When CaFeLaO6Ti in Pc (at 300 K) is calculated with r2SCAN+U, the κL along a in a single 100 nm grain is 2.8 W/m·K, the b-axis lattice thermal conductivity of a single 100 nm grain is 2.5 W/m·K and the single-grain lattice thermal conductivity κl (c axis, 100 nm grain) is 2.7 W/m·K.
When BaGa2S2Te2 in Cccm (at 600 K) is calculated with r2SCAN+rVV10, the κL along a in a single 100 nm grain is 1.0 W/m·K, the b-axis lattice thermal conductivity of a single 100 nm grain is 0.54 W/m·K and the single-grain lattice thermal conductivity κl (c axis, 100 nm grain) is 0.43 W/m·K.